crystal; symmetry; case; functional; density of states N(E) averaged over approximately E_F ± 0.4 eV [states/eV per atom]
monoclinic Al6Pd5; C2/m; -; vdW-DF-C09; 0.306
cubic CoTa3; Pm-3n; point defect Ni_Co, substituted fraction x = 1/8; HSE06 hybrid DFT; 0.506